O-deficient site (V_O) with added H close to the a-Al2O3/a-SiO2 interface (d_int = 5.2 Å (in a-Al2O3, from interface #1)) was studied in HSE06 (remark: one site in one model; one charge is only metastable; the glass itself may hold the carrier; includes a wider rearrangement of the stack; its depth differs with its charge; this method missed its lab check), where its E(+1/0) − E_V, with E_V of amorphous Al2O3 equals 5.58 eV.